Calculated properties

PbHg4SeTe4 [R3m, #160]
functional: HSE06
computed smallest direct gap: 0.342 eV

Rb2NaAuO [P4/mmm, #123], keeping the K2NaAuO lattice
functional: SCAN0
computed smallest direct gap: 2.401 eV

w-BAs, (10-10) in-plane biaxial strain of +1%, no out-of-plane cell relaxation
functional: PBEsol
computed smallest direct gap: 2.041 eV
experimental value: unstrained BAs (F-43m): smallest direct gap 4.12 eV (298 K, ellipsometry)

BeO2 [Pa-3, #205]
functional: HSE06
computed smallest direct gap: 7.148 eV
shear modulus (Hill average): 169.4 GPa
Young's modulus (Hill average): 404.8 GPa
elastic constant C11: 355.3 GPa
elastic constant C12: 153.7 GPa
elastic constant C44: 240.0 GPa

HgBe3S3Se [R3m, #160], uniaxial strain ∥ [11-20]: +2%, transverse dimensions constant
functional: DD-r²SCANH
computed smallest direct gap: 2.654 eV

Sc2Se3 [Pnma, #62], +3% (001) biaxial strain
functional: PBE0+SOC
computed smallest direct gap: 1.543 eV
energy relative to the unstrained cell: 15.72 meV/atom
mean in-plane stress, positive in tension: 3.742 GPa
experimental value: unstrained Sc2Se3 (Fddd): band gap 2.13 eV

CaZrO3 [R3c, #161]
functional: r²SCANh
computed smallest direct gap: 6.008 eV

CsRb3Se2 [P-4m2, #115]
functional: HSE06
computed smallest direct gap: 2.623 eV

CdHgZn3Te5 [Imm2, #44]
functional: DD-RSH-CAM
computed smallest direct gap: 1.693 eV

TeSe2 [C2, #5], uniaxial strain ∥ [010]: -3%, transverse dimensions constant
functional: HSE06+D3
computed smallest direct gap: 1.705 eV
energy relative to the unstrained cell: 1.881 meV/atom
uniaxial stress, positive in tension: -0.609 GPa

KAg2SbSe4 [I-42m, #121], (100) in-plane biaxial strain of +1%, no out-of-plane cell relaxation
functional: r²SCAN+SOC
computed smallest direct gap: 0.914 eV

chalcopyrite NaPN2
functional: PBEsol
computed smallest direct gap: 4.772 eV